First-principles data

| Formula | Space group | Method | Shear modulus (Hill average) [GPa] | Young's modulus (Hill average) [GPa] | Elastic constant C11 [GPa] | Elastic constant C12 [GPa] | Elastic constant C13 [GPa] | Elastic constant C33 [GPa] |
|---|---|---|---|---|---|---|---|---|
| ZrSi5C6 | R3, rhombohedral | PET-OMAD-S (machine-learned potential) | 118.6 | 295.3 | 363.1 | 150.6 | 92.33 | 348.0 |
| PbCaVO4 | I4mm | PET-OMat-S (machine-learned potential) | 38.85 | 104.9 | 173.8 | 54.08 | 106.2 | 196.2 |